Computed values

crystal, symmetry, system, functional, remark, result
amorphous In-Ga-Zn oxide (In:Ga:Zn = 2:3:1), -, "Ga atom (bonded to 4 O; 3.59 Å from the defect) at an O vacancy holding one H (charge +1; as H on metal; the missing O was bonded to 2 In, 1 Ga and 1 Zn; nearest metals Ga at 2.1 Å, In at 2.2 Å, Zn at 2.3 Å, In at 2.9 Å and Ga at 3.5 Å)", LAK on r²SCAN geometries, such values missed their lab check; a learned potential made the glass, ⁷¹Ga quadrupole coupling constant (C_Q) -15.4 MHz
TiN, "Fm-3m, #225", "carbon trapped by the nitrogen vacancy, C coordinated by 6 Ti, vacancy formation energy included, referenced to diamond and elemental N", RPBE on rescaled r²SCAN geometries, not checked against measurements, E_sol (no ZPE) 1.06 eV
three-step thermal ALD cycle (Ni(iPr-amd)2 / AlCl3 / H2) depositing Ni2Al3 on Al-terminated Ni2Al3(10-11), -, "doses: 10 Pa for 2 s then 100 Pa for 10 s then 100 Pa for 10 s, with 5 s purges, iPr-amd: N,N'-diisopropylacetamidinate", a mean-field microkinetic model on rev-vdW-DF2 (worse than guessing on published processes), "this model missed its lab check; the precursor already loosens a ligand as it lands; the model has no sink for the precursor's carbon, so any that stays limits growth; saturation is unsure, as dense layers rebuild the surface; no growth of Ni2Al3, with solid AlN favoured; that may be false, as this functional puts deposition too far uphill; not yet steady", net per-cycle Al growth at 400 °C -0.029 atoms/nm²; net per-cycle Ni growth at 400 °C -0.018 atoms/nm²
splitting of surface-bound SiH3Cl into adsorbed SiH3 and one chlorine adatom on the silicon-terminated (112) face of tetragonal MoSi2 precovered with 6.5 bromine atoms per square nanometer, -, cell cross-section 1.24 nm^2, RPBE//rev-vdW-DF2, "not checked against measurements; the surface itself rearranges; the layer rearranges into a higher form than its reference, and a lower one may exist; the layer has a lower arrangement that the search missed", ΔE of reaction with adsorbates at infinite separation 0.96 eV
unfunctionalized RuAl(110), -, "ordered monolayer of the amine C18H39N (R-NH2 → RNH2*, R = octadecyl), 3.19 molecules/nm², 2 per cell", BEEF-vdW on rev-vdW-DF2 geometries, not checked against measurements; r2SCAN+rVV10's magnetism here may be an artefact, "average reaction energy per adsorbate (uncoated surface and gas as reference, negative = favourable) -1.84 eV; φ (uncoated substrate) 4.91 eV"
"amorphous mixed oxide of indium, gallium and zinc in the atomic proportions 5:1:3", -, "H atom (neighbours In at 1.85 Å (which has 4 O); nearest O at 2.59 and 2.70 Å) at an O vacancy with one H 2.3 Å away (charge 0; as H on metal; the missing O was bonded to 3 In and 1 Zn; the metals nearest to the vacant site are In at 1.9 Å, In at 2.0 Å, In at 2.7 Å, Zn at 2.7 Å and In at 3.4 Å)", HSE06 on r²SCAN geometries, not checked against measurements; a learned potential made the glass; the structure isn't a minimum in HSE06; this form is never the stable one in HSE06, ¹H Fermi contact hyperfine coupling 77 MHz; ¹H hyperfine coupling tensor principal component (smallest in magnitude) 75.0 MHz; principal ¹H hyperfine coupling constant of intermediate magnitude 76.2 MHz; largest-magnitude eigenvalue of the ¹H hyperfine matrix 79.9 MHz
reaction SiF* + H* → HF* + Si* on Ir(100), -, -, rev-vdW-DF2, this method missed its lab check, "ETS − EIS, with the reactants adsorbed separately as the initial state 2.26 eV"
amorphous form of Ga2O3, -, "Ga atom (bonded to 5 O at 1.84 to 2.03 Å), quenched, defect-free, sample ID 6", r²SCAN with semicore states, "such values missed their lab check; a learned potential made the glass; the sign means little, as η is near 1", ⁷¹Ga quadrupole coupling constant (C_Q) -27.2 MHz
amorphous Ga-Zn oxide (Ga:Zn = 1:5), -, "O atom (bonded to 1 Ga and 3 Zn; 3.02 Å from the defect) at an O vacancy holding one H (charge +1; as H on metal; the missing O was bonded to 1 Ga and 2 Zn; nearest metals Ga at 1.7 Å, Zn at 1.9 Å, Zn at 2.1 Å, Ga at 3.2 Å and Zn at 3.2 Å)", r²SCAN, such values missed their lab check; a learned potential made the glass, ¹⁷O QCC (C_Q) 3.22 MHz; η (EFG) 0.79
diamond-cubic Ge, -, "Te at a substitutional site, q = +1, S = 1/2, n_def = 1 × 10²⁰ cm⁻³, no scattering by free electrons or holes", HSE06 (partly with r²SCAN force constants) + T-matrix and Boltzmann transport, "the same calculation in r2SCAN missed its lab check on dopants that give free carriers; leaves out scattering by the defect's spin or reorientation; from a small supercell, whose images affect the defect strongly", "lattice thermal conductivity suppression (1 − κL/κL,0) at room temperature 39 %; thermal resistivity increment ΔW (300 K) 9.8 m K/kW"
gaseous Ag(N2), -, name: (dinitrogen)silver, binary-encounter-Bethe (BEB) theory on G0W0 levels//ωB97X-D3(BJ), not checked against measurements, total cross section for ionization by electron impact at 8 eV 0.213 Å²; total cross section for ionization by electron impact at 10 eV 0.712 Å²; total cross section for ionization by electron impact at 12 eV 1.11 Å²; total cross section for ionization by electron impact at 15 eV 2.15 Å²; total cross section for ionization by electron impact at 20 eV 3.86 Å²; total cross section for ionization by electron impact at 30 eV 6.36 Å²
reaction MoCp(CO)2(NO)* → Mo(cyclo[CCHCHCHCH])(CO)2(NO)* + H* on Mo(321) precovered with 1.8 (Cp) per nm², -, cell cross-section 1.67 nm^2, RPBE//rev-vdW-DF2, -, "transition-state energy relative to the gas-phase reactant -1.03 eV; TS energy shift, covered minus clean surface, gas-referenced 0.87 eV"
reaction Sc(Me-amd)3(g) + 1/3 Si3H8(g) → ScSi(s) + 3 C2H4(g) + 6 HCN(g) + 35/6 H2(g), -, "Me-amd: N,N'-dimethylacetamidinate", optB88-vdW//rev-vdW-DF2, "this method missed its lab check, putting depositions too far uphill", "ΔEel for the reaction 14.16 eV; ΔG_rxn (200 °C, each gas at 1 bar) 3.40 eV; ΔG_rxn (300 °C, each gas at 1 bar) 1.52 eV; ΔG_rxn (400 °C, each gas at 1 bar) -0.37 eV"
[AsO(C6H4O2)]− in water, -, "trigonal pyramidal, singlet, ligand bound by 2 phenolic O; ligand, in any protonation state: catecholate", ωB97M-V/SMD//B3LYP-D4 with no outer waters, -, Wiberg bond index between As and the ligand's phenolic O 0.60; Wiberg bond index (WBI) of the As–oxo bond 1.23
As vacancy near the pseudomorphic Al0.25Ga0.75As/GaAs(001) interface, -, "6.4-Å depth into GaAs relative to interface 1, bonded to 4 Ga atoms", HSE, one site in one model; one charge is only metastable; this method missed its lab check, "Et − Ev (+3/+1), GaAs -0.07 eV; trap depth below the GaAs conduction band edge, +3/+1 transition 1.32 eV; Et − Ev (+3/+1), Al0.25Ga0.75As 0.07 eV; trap depth below the Al0.25Ga0.75As conduction band edge, +3/+1 transition 1.50 eV; Et − Ev (+2/+1), GaAs -0.23 eV; trap depth below the GaAs conduction band edge, +2/+1 transition 1.47 eV"
amorphous SiO2 surface with 1.4 free OH/nm², -, "etch step (*O)3Si(OH) + HF(g) + NH3(g) → (*O)3SiF + H2O(g) + NH3(g) (HF replacing OH, with NH3 as the proton's relay), reaction site: Si, initial bonds to O: 1.62, 1.63, 1.65 and 1.66 Å, bond broken: 1.62 Å, cell area: 1.45 nm²", HSE06-D3(BJ)//r²SCAN+rVV10, "one patch of a glass that a learned potential made; one site of one small amorphous model; the surface is metastable, as it has a lower form", "calculated electronic gap of the starting thin slab model, counting surface states 6.89 eV; highest occupied level of the slab relative to the vacuum level before reaction -8.95 eV; vacuum-aligned LUMO level of the starting slab -2.05 eV; calculated band gap Eg of the thin slab after reaction (surface states included, any gas-phase product removed) 6.88 eV; highest occupied orbital energy ε_HOMO of the slab relative to E_vac (post-step, any volatile product removed) -9.01 eV; lowest unoccupied eigenvalue of the reacted slab, referenced to the vacuum level, with no gas-phase products present -2.13 eV"
AlH2(Me-amd) adsorbed on Co(0001), -, "Me-amd: N,N'-dimethylacetamidinate", r²SCAN+rVV10//rev-vdW-DF2, the same calculation in rev-vdW-DF2 missed its lab check, "energy of adsorption (negative = exothermic) -2.47 eV; energy of formation from Al(s), CH4(g), NH3(g) and H2(g) 2.29 eV"
GaAs, "F-43m, #216", "Ni_Ga at the Ga core of the perfect 60° dislocation, Burgers vector 1/2⟨110⟩, line along ⟨110⟩, glide plane (111), core structure: glide set, with a 5/7 ring and a single period, one defect per 16.0 Å of line", r²SCAN, this method missed its lab check in Si, "defect–dislocation interaction energy at defect charge q = 0, with attraction counted as positive 0.76 eV"
PtI* → Pt* + I* on Pt(111), -, -, harmonic transition-state theory on rev-vdW-DF2, this method missed its lab check on barriers, "log10(kf/s⁻¹) at 200 °C 8.3; log10(kf/s⁻¹) at 300 °C 9.0; log10(kf/s⁻¹) at 400 °C 9.5; common logarithm of the rate constant of the back reaction in s⁻¹ per site, at 300 °C and unit coverages 10.0"
Cl loss from SiCl4* to give SiCl3* and Cl* on the Si-terminated (110) facet of Mo3Si already carrying 14.8 F adatoms per nm², -, cell cross-section 1.35 nm^2, rev-vdW-DF2, "this method missed its lab check on clean surfaces' barriers; the surface itself rearranges; the layer has a lower arrangement that the search missed; the barrier may be too high, as the path starts above the reactants' lowest state; the layer rearranges into a higher form than its reference, and a lower one may exist; may include a further rebuilding of the surface; no saddle was found on the path", proposed-path barrier height above the adsorbed initial state 2.21 eV
single-layer ZrSe2 capped with an oppositely oriented MgBr2 monolayer in the AbC AcB arrangement, -, "stacking notation starts at the bottom, capitals mark anions, common in-plane lattice imposed on the layers", rev-vdW-DF2 with spin-orbit coupling, not checked against measurements, calculated VBM–CBM gap 0.33 eV
AsH3 on the (101) face of fluorinated anatase TiO2 with 5.2 terminal F and 5.2 bridging F per nm², -, "molecular adsorption, coverage 0.86 nm⁻²", HSE06-D3//r²SCAN+rVV10, not checked against measurements, "adsorption energy, defined as E(adsorbate/surface) − E(surface) − E(free adsorbate) -0.31 eV"
"OH/NH-terminated β-Si3N4(0001) (6.0 OH nm⁻², 6.0 NH nm⁻²)", -, "band of the antisymmetric Hf-N stretch of N bonded to two C and Hf (mixed with the rock of CH3 bonded to N; symmetric N-C stretch of CH3 bonded to N; 2 modes per cell) at the reacting site after the step O-H* + Hf(NMe2)4 → O-Hf(NMe2)3* + HNMe2, supercell cross-section 1.5 nm²", r²SCAN+rVV10, not checked against measurements; the product may have lower forms, IR intensity per cell from the dynamic dipole normal to the surface 0.7 km/mol
SiO2 on the (0001) and (000-1) surfaces of 4H-SiC, -, "C atom (bonded to 1 H at 1.09 Å, 1 C at 1.70 Å and 2 Si at 1.86 to 1.87 Å; 3.8 Å from the defect's centre; 0.1 Å into the amorphous SiO2 from the interface at the Si face (0001) of 4H-SiC) at an O vacancy (charge +2; 2.7 Å into the amorphous SiO2 from the interface at the Si face (0001) of 4H-SiC) in a stack", PBEsol ΔSCF on HSE06 geometries, atoms' shifts narrowly missed their lab check; one small model of the interface; a final state kept from drawing electrons into an empty level; not converged with the cell's size, C 1s binding energy shift with respect to the same atom without the defect 2.19 eV; C 1s initial-state shift referenced to the same atom without the defect 2.14 eV
reaction SiBr* + H* → HBr* + Si* on W(110), -, -, optB88-vdW//rev-vdW-DF2, "the same calculation in rev-vdW-DF2 missed its lab check; only an estimate, as no saddle converged", "ETS − EIS, with the reactants adsorbed separately as the initial state 2.26 eV"
"diamond(100)-(2×1), with one H on each dimer atom, after replacing 15.8 H per nm² by Br", -, "reaction H(surface) + HBr(g) → Br(surface) + H2(g), 1.01 nm^2 surface supercell", HSE06//r²SCAN+rVV10, "r2SCAN+rVV10 missed its lab check on metals; a rebuilt layer, which a real surface needn't reach", ΔEr averaged over coverage from 0 to this value 2.54 eV; mean reaction energy between 11.9 nm⁻² and this coverage 3.58 eV
N2H4(ads) on Ru(0001) at a preadsorbed DMBD coverage of 1.3 nm⁻², -, "1.59 nm² cell, dmbd: 2,3-dimethylbutadiene", rev-vdW-DF2, -, net Bader charge of the adsorbate 0.14 e; adsorption-induced work function shift Δφ -0.57 eV; highest adsorbate normal-mode frequency (harmonic approximation) 3342 cm^-1
elementary step SiH3SiH2SiH2* → SiH2SiH2* + SiH3* on CoSi2(110) with mixed Co/Si termination, -, -, harmonic transition-state theory on RPBE//rev-vdW-DF2, "a bond is so stretched that an adsorbate may be little more than its pieces; the barrier may be far too high, as the path may not begin at the reactant's lowest pose; no saddle, as the path falls straight to the products", log10(kf/s⁻¹) at 200 °C 6.6; log10(kf/s⁻¹) at 300 °C 7.6; log10(kf/s⁻¹) at 400 °C 8.3
HfZrO4, Pc, "N on O's site next to Sc on Hf's site, polar orthorhombic phase, Hf and Zr in alternate (001) planes, charge +1, spin 1/2, on the O site with 2 Hf and 1 Zr at a mean 2.11 Å, about C1 symmetry, nucleus: O with 2 Hf at 2.12 to 2.29 Å and 2 Zr at 2.16 to 2.19 Å, 2.52 Å from the atom with the most spin", r²SCAN on HSE06 geometries, in a test radical the isotropic part was over 25% off the all-electron value, a_iso(¹⁷O) -6.53 MHz; anisotropic part b of the ¹⁷O hyperfine interaction (A∥ = a_iso + 2b) -3.09 MHz
GaSb (F-43m) with Y on 3.12% of the Ga sites (5.5×10²⁰ cm⁻³), -, "periodic array of neutral dopants, at the undoped r2SCAN+rVV10 lattice, site symmetry 3m, no spin-orbit coupling", r²SCAN, "the same calculation in HSE06 missed its lab check; another form is close in energy, and other methods may prefer it", "calculated Eg(doped) − Eg(undoped), taken between host-like band edges -0.008 eV"
gas-phase reaction Si(OCH3)4 + PH3 → CH3OSi(OCH3)(PH2)OCH3 + CH3OH, -, -, transition-state theory with Eckart tunneling on ωB97M-V//ωB97X-D3(BJ), this method missed its lab check on rates, high-pressure-limit log₁₀(reaction efficiency per collision) at 100 °C -34.3; high-pressure-limit log₁₀(reaction efficiency per collision) at 200 °C -28.0; high-pressure-limit log₁₀(reaction efficiency per collision) at 300 °C -23.8; high-pressure-limit log₁₀(reaction efficiency per collision) at 400 °C -20.8
Al-terminated NiAl(100) surface reaction Cp → cyclo[CCHCHCHCH] + H (all species adsorbed), -, -, harmonic transition-state theory on rev-vdW-DF2, this method missed its lab check on barriers; a much lower path may exist, "log10(kf/s⁻¹) at 200 °C -2.0; log10(kf/s⁻¹) at 300 °C 0.6; log10(kf/s⁻¹) at 400 °C 2.5; common logarithm of the rate constant of the back reaction in s⁻¹ per site, at 300 °C and unit coverages 0.9"